First-principles data

Crystal; Case; Method; Remark; Result
germanium (100) surface in the 2×1 reconstruction with one hydrogen atom at each end of every dimer; etch step (*Ge)2(*GeH)GeH + H2(g) → (*Ge)(*GeH)GeH2 + *GeH (H2 breaking the Ge-Ge back bond), A_cell = 1.28 nm²; r2SCAN+rVV10; its k-points omit Γ, so the gap may be too wide; "slab HOMO energy vs. vacuum before the reaction step -4.93 eV; vacuum-aligned LUMO level of the starting slab -3.54 eV"
yttrium–antimony neutral-atom pair in isolation; lowest electronic state found, classical scattering, repulsive part of the potential, vs. center-of-mass energy; scalar-relativistic r2SCAN; not checked against measurements; "σ_MT(E = 100 eV) 5.54 Å²; σ_MT(E = 300 eV) 3.40 Å²; σ_MT(E = 1000 eV) 1.87 Å²; σ_MT(E = 3000 eV) 0.992 Å²"